Mg3Pt12Ge (space group P4/mmm), Ge_Pt⁰ center (site 2 of 5), 32 atoms/cell | optPBE-vdW | density of states within about 0.4 eV of the Fermi level 0.651 states/eV per atom
Ca2MgIn6 (space group P-3m1) | r2SCAN | lattice constant a 6.422 Å | lattice constant c 6.659 Å | density 5.540 g/cm³ | mean distance to the nearest neighbour 3.040 Å | shortest distance between two atoms 2.917 Å